Computed values

Ga dangling bond (backed by three N) with Si in place of the Ga near the interface of Al2O3 on Al0.25Ga0.75N(0001), 0.8 Å into the Al0.25Ga0.75N from interface 1, the Ga face, (0001), of Al0.25Ga0.75N against Al2O3; hybrid DFT (HSE06) (remark: one site in one model; this method missed its lab check); thermodynamic charge transition level ε(+1/0) referenced to the Al0.25Ga0.75N valence band maximum 2.68 eV
Al dangling bond (backed by three N) near the interface of Si3N4 on the polar faces of Al0.25Ga0.75N, 0.7 Å into the Al0.25Ga0.75N from interface 1, the metal face, (0001), of Al0.25Ga0.75N against Si3N4; HISS (remark: one site in one model; one charge is only metastable; the same calculation in HSE06 failed its lab check on Si and SiC); thermodynamic charge transition level ε(0/-1) referenced to the Al0.25Ga0.75N valence band maximum 4.69 eV